Simulation summary

We ran RS-DDH on Ca2TlIO6 in R3 and found that its calculated minimum direct band gap is 4.593 eV.
We ran hybrid DFT (HSE06) on HfMo₂TiN₂ in Pm and found that its volume per atom is 12.5 Å³ per atom.
We ran HSE06+D3 on Sn₃S₂Se₄ in P-3m1 (+4.5% biaxial strain in the (0001) plane) and found that its calculated band gap is 1.21 eV.
When CsLiTe in P-6m2 is calculated with DFT (PBEsol), the lowest ω_opt(Γ) (< 0 if imaginary) is 62.28 cm⁻¹, the direction-averaged optical dielectric constant is 4.499, the directionally averaged long-wavelength refractive index is 2.121 and the birefringence n∥ − n⊥ relative to the optic axis is 0.031.
When Zn3BiI3 in Pm is calculated with DFT (PBEsol), the elastic-constant Debye temperature TD is 133.5 K.
When cobalt distannide in I4/mcm (+3% uniaxial strain along [110]) is calculated with hybrid DFT (HSE06), the lowest ω_opt(Γ) (< 0 if imaginary) is 96.51 cm⁻¹.
When KNaGe₂H₆ in Pm is calculated with DFT (r2SCAN), the avg. distance from K to its 9 NNs is 2.851 angstrom and the avg. distance from Na to its 9 NNs is 2.783 angstrom.
We ran mBJ on K₂SrMgP₂ in P-4m2 (remark: doubtful) and found that its orientationally averaged effective hole mass (harmonic average) is 6.438 m0.
When CuC₂N₂Te₂ in P-1 is calculated with HSE06+D3(BJ) (remark: without LO-TO splitting), the highest-frequency Γ mode without LO–TO splitting is 2249 cm⁻¹.
We ran HISS on Ag2Sb in C2/c and found that its calculated band gap is 0.00 eV.
We ran PET-OMat-S+D3(BJ) (machine-learned potential) on In₂Al₃P₄As in Imm2 and found that its elastic-constant Debye temperature TD is 376.4 K.
When ScAg₂Ga₂ in I4/mmm (on the lattice of YAg2Ga2) is calculated with DFT (PBEsol), the near-Fermi-level density of states (DOS, window half-width ≈ 0.2 eV) is 0.579 states/eV per atom.
When Mg₇Se₂Te₅ in R3m (+1.8% shear strain between [11-20] and [0001]) is calculated with DFT-LDA, the calculated minimum direct band gap is 1.669 eV.
When Sr₃CaN₂Br₂ in R-3m is calculated with DFT (PBEsol), the orientationally averaged effective hole mass (harmonic average) is 2.131 m0, the modulus of rigidity (Hill average) is 35.98 GPa, the VRH Young's modulus is 88.84 GPa, the elastic stiffness coefficient c11 is 102.1 GPa and the elastic stiffness coefficient c12 is 30.80 GPa.
We ran PET-OMAD-S (machine-learned potential) on CuVN2 in R-3m (remark: doubtful: the cell is unstable against strain in DFT) and found that its elastic stiffness coefficient c11 is 386.1 GPa, its elastic stiffness coefficient c12 is 160.9 GPa, its elastic stiffness coefficient c13 is 176.1 GPa, its elastic stiffness coefficient c33 is 274.0 GPa and its elastic stiffness coefficient c44 is -89.77 GPa.
When NbMo₂Al₉ in Fmmm is calculated with PBEsol+DMFT, the calculated band gap is 0.00 eV.